- hydrogen-passivated Si(100)-2×1 surface with a single H on every dimer atom, C atom (in C3H6O2; bonded to 2 O and C, and to Si of the surface) of reacted EtCOOH (inserted into a surface Si-Si bond), coverage 0.85 per nm²: r2SCAN on r2SCAN+rVV10 geometries (remark: other products may be lower) Bader atomic charge q(C) in the electronic ground state 0.48 e, net Bader charge of the core-ionized carbon atom, core-hole charge included -0.24 e, ΔN_Bader of the adsorbate (core-hole state minus ground state, overestimates charge transfer) 0.35
- gaseous InOF, name: fluorooxoindium: binary-encounter-Bethe (BEB) theory on Hartree-Fock orbitals with an ωB97M-V threshold (remark: not checked against measurements) electron-impact total ionization cross section (TICS) at 10 eV 0.0167 Å², electron-impact total ionization cross section (TICS) at 12 eV 0.391 Å², electron-impact total ionization cross section (TICS) at 15 eV 1.12 Å², electron-impact total ionization cross section (TICS) at 20 eV 2.27 Å², electron-impact total ionization cross section (TICS) at 30 eV 3.98 Å², electron-impact total ionization cross section (TICS) at 50 eV 5.88 Å²
- disordered RuO₂ on Ru(0001) with an OH density of 3.8 nm⁻² (ruthenium native-oxide model), reaction OH* + AcOH → OAc* + H2O (AcOH = acetic acid), 1.57 nm² cell, gas at 10 Pa: transition-state theory on optB88-vdW//r2SCAN+rVV10 (remark: r2SCAN+rVV10 missed its lab check on sticking probabilities; an upper limit; its electronic state is in doubt; no saddle was found; one patch of a glass that a learned potential made; the path is probably at a poor site) log10 of the net rate per site in s⁻¹ at 150 °C, ignoring competing reactions 4.3, log10 of the net rate per site in s⁻¹ at 250 °C, ignoring competing reactions 4.5, log10 of the net rate per site in s⁻¹ at 350 °C, ignoring competing reactions 4.4, log10 of the net rate per site in s⁻¹ at 450 °C, ignoring competing reactions 4.3
- unmodified molybdenum (110), ordered monolayer of the alcohol C18H38O (R-OH → RO* + ½ H2, R = octadecyl), 3.58 molecules per nm², 1 per cell: BEEF-vdW on rev-vdW-DF2 geometries (remark: not checked against measurements) monolayer formation energy per molecule from the uncoated substrate and the vapor (negative values favorable) -2.60 eV, WF of the uncoated surface 4.79 eV
- gaseous Se(SiH3)2, name: bis(silyl)selenium: binary-encounter-Bethe (BEB) theory on Hartree-Fock orbitals with an ωB97M-V threshold (remark: not checked against measurements) electron-impact total ionization cross section (TICS) at 70 eV 12.7 Å², electron-impact total ionization cross section (TICS) at 100 eV 11.7 Å², electron-impact total ionization cross section (TICS) at 200 eV 8.59 Å², electron-impact total ionization cross section (TICS) at 500 eV 4.73 Å², electron-impact total ionization cross section (TICS) at 1000 eV 2.79 Å²
- amorphous Ta2O5, reaction Ta-O + H2O → Ta-OH + H-O of one molecule with one Ta-O bond, at one 1.92 Å bond picked for a low product, with the attacked Ta bonded to 6 O, and the leaving O to 2 Ta at an angle of 143° to the bond: r2SCAN on r2SCAN+rVV10 geometries (remark: barely checked against measurements; a learned potential made the glass; other bonds change too; probably about 0.2 eV too low, to judge by coupled cluster on molecules; the search is unsure in glasses with a metal; includes the molecule's move from another atom, where it may react more easily; the attacked bond doesn't fully break) reaction barrier measured from the molecule's most stable state beside the bond 1.23 eV
- SiCl₃F_ads → SiCl₃_ads + F_ads step on the Ru/Si-terminated surface of CsCl-type RuSi(110): harmonic transition-state theory on optB88-vdW//rev-vdW-DF2 (remark: the same calculation in rev-vdW-DF2 missed its lab check on barriers; the path may rise further; only an estimate, as no saddle converged) log10 of the forward rate constant in s⁻¹ at 200 °C 3.7, log10 of the forward rate constant in s⁻¹ at 300 °C 5.2, log10 of the forward rate constant in s⁻¹ at 400 °C 6.2, log10 of the reverse rate coefficient in s⁻¹ per surface site at 300 °C, for unit coverages of the reacting species -0.6, log10 of the reactive sticking coefficient at 300 °C -6.9
- ordered Hf₀.₅Zr₀.₅O₂ (P1̄), Wᵢ, an ordered alloy: r2SCAN with HSE06 band edges (remark: a lower state may be missing; spin-orbit coupling matters here, and is left out; less sure for a partly filled d or f shell; the host's gap may be too narrow) triple donor level (+3/+2) above E_v 3.02 eV, triple donor level (+3/+2) below E_c 2.36 eV, double donor level (+2/+1) above E_v 3.79 eV, double donor level (+2/+1) below E_c 1.59 eV, donor level (+1/0) above E_v 4.12 eV, donor ionization energy (+1/0) 1.25 eV
- Cu2O (Pn-3m), interstitial H next to interstitial H, charge 0, C1 symmetry, local vibrational mode: the 5th highest of 6 found about its light atoms, a bend or wag of H across its bonds to Cu and Cu: r2SCAN meta-GGA (remark: the structure may be metastable in r2SCAN; the defect has a further local mode, which wasn't calculated) mode KE fraction carried by the defect H closest to Cu 0.82, squared amplitude of the normalised mass-weighted eigenvector on one O atom at a distance of 0.98 Å from the defect H 0.13, displacement angle θ from ⟨111⟩ (defect H nearest Cu) 19 degrees
- Ga₂O₃ (amorphous), Ga atom (neighbours O at 1.84, 1.85, 1.89 and 1.91 Å; nearest metal Ga at 3.11 Å; 3.72 Å from the defect) at an O vacancy holding one H (charge 0; as H on metal; the missing O was bonded to 3 Ga; nearest metals Ga at 1.8 Å, Ga at 2.2 Å, Ga at 2.2 Å, Ga at 3.0 Å and Ga at 3.2 Å): LAK on r2SCAN geometries (remark: not checked against measurements; a learned potential made the glass; the isotropic part lacks core polarization; this form is never the stable one in HSE06) isotropic hyperfine coupling a_iso of gallium-69 43.0 MHz, smallest-magnitude principal component of the ⁶⁹Ga HFC tensor 41.8 MHz, ⁶⁹Ga hyperfine tensor eigenvalue of second-largest magnitude 42.1 MHz, largest-magnitude principal component of the gallium-69 hyperfine interaction 45.1 MHz
- zinc blende boron monophosphide, Cl_{P}, charge +2, no free-carrier scattering, 1e20 defects/cm³: PBEsol (partly with r2SCAN force constants) + T-matrix and Boltzmann transport (remark: the same calculation in r2SCAN missed its lab check on dopants that give free carriers; from a small supercell, whose images affect the defect strongly) lattice thermal conductivity at 300 K with a boundary scattering length of 20 nm 26.7 W/(m K), lattice thermal conductivity at 300 K with a boundary scattering length of 100 nm 58.7 W/(m K), lattice thermal conductivity at 300 K with a boundary scattering length of 1000 nm 97.0 W/(m K)
- the gas-phase reaction Ti(NMe2)2(OiPr)2 → Ti(NMe2)(OiPr)2 + NMe2: ωB97M-V//PBE0-D3(BJ) (remark: not checked against measurements; unsure, as CCSD(T) disagrees) bond-breaking enthalpy at 298 K 291.3 kJ/mol, Δ_rG (298 K, 1 bar) 231 kJ/mol, Δ_rG (500 K, 1 bar) 190 kJ/mol, Δ_rG (700 K, 1 bar) 149 kJ/mol
- GaAs (F-43m) with Si replacing 3.7% of the As atoms (8.1×10²⁰ cm⁻³), periodic array of neutral dopants, at the undoped r2SCAN lattice, no spin-orbit coupling: r2SCAN meta-GGA (remark: the same calculation in HSE06 missed its lab check) blue shift of the absorption edge 0.433 eV, m*_h,opt 0.412 m_e, unscreened free-carrier plasma energy 1.65 eV
- gas-phase dissociative electron attachment e⁻ + TiCp → Ti + Cp⁻: r2SCAN-D4//ωB97X-D3(BJ) (remark: not checked against measurements; a ground state's spin is unsure) 0 K thermochemical threshold energy 2.38 eV
- phenol adsorbed on β-Si3N4(0001) with 6.0 NH2 and 6.0 NH per nm², coverage 0.67 per nm², intact: r2SCAN+rVV10 shortest O-H···N hydrogen bond length, from adsorbate H to acceptor N 1.72 angstrom, largest O-H bond length change upon adsorption 0.045 angstrom, largest C-O bond length change upon adsorption -0.015 angstrom
- one Ti atom on a free-standing octahedral (1T) TiS₂ monolayer missing one S atom from its upper face, at the transition state for passing through: r2SCAN+rVV10 distortion energy of the sheet 3.79 eV